gaseous SiF3(hmds)⁻ (doublet, anion of: (bis(trimethylsilyl)amino)trifluorosilane) was studied in ωB97X-D3(BJ) (remark: the ion is at best metastable), where its largest F-Si-N angle (at the central atom) equals 104 degrees.